First-principles data

compound  space group  system  method  HSE06 diffusion barrier for interstitial lithium along the most favourable path [eV]
orthorhombic ZnSiN2  Pna21  ion: Li, by: interstitial, directions: 1  a search for hops corrected in HSE06 (with a learned potential, which alone relaxed some or all structures)  1.071
tetragonal BaHfN$_2$  P4/nmm, No. 129  ion: Li, by: interstitial, directions: 1  a search for hops corrected in HSE06 (with a learned potential, which alone relaxed some or all structures)  0.82
ZnMnTi2O6  R3, no. 146  ion: Li, by: interstitial, directions: 1  a search for hops corrected in HSE06 (with a learned potential, which alone relaxed some or all structures)  1.415
orthorhombic Gd$_2$HfO$_5$  Cmcm, No. 63  ion: Li, by: interstitial, directions: 1  HSE06 (on a learned potential's structures, which DFT didn't relax again where its forces were small, with any size correction from that potential's own relaxations, and in HSE06's lattice)  0.905
BaZrN2  P4/nmm  ion: Li, by: interstitial, directions: 1  HSE06 (on a learned potential's structures, which DFT didn't relax again where its forces were small, with any size correction from that potential's own relaxations, and in HSE06's lattice)  0.752
trigonal MgZn$_4$O$_5$  P3m1, No. 156  ion: Li, by: interstitial, directions: 1  a search for hops corrected in HSE06 (with a learned potential, which alone relaxed some or all structures)  0.773
tetragonal CrGeSbO$_6$  P4$_2$nm, No. 102  ion: Li, by: interstitial, directions: 1  HSE06 (on a learned potential's structures, which DFT didn't relax again where its forces were small, with any size correction from that potential's own relaxations, and in HSE06's lattice)  0.65